* O migration toward the interior of CoSi₂ at its Co/Si-terminated (110) facet, initial state: most stable surface site, final state: most stable subsurface site down to 2.15 Å, moving atom: the most weakly adsorbed of 8 O per cell (9.9 nm⁻²), others remain adsorbed: RPBE on rescaled rev-vdW-DF2 geometries (remark: not checked against measurements; the saddle leads to a state with a displaced host atom; not the effective barrier, as the route passes a lower minimum that would trap the atom) E_TS − E_IS without zero-point energy 2.08 eV
* out-diffusion of phosphorus at the C54-TiSi₂(111) surface with Si termination, axes a < b < c, 1.5 P atoms/nm², from its most stable site 2.15 to 4.3 Å deep to that up to 2.15 Å deep: r²SCAN+rVV10 on rescaled rev-vdW-DF2 geometries (remark: not checked against measurements; the clean surface is partly reconstructed; metastable, as a structure with a displaced host atom lies over 1 eV lower; the saddle leads to a state with a displaced host atom; not the effective barrier, as the route passes a lower minimum that would trap the atom) E_TS − E_IS without zero-point energy 0.03 eV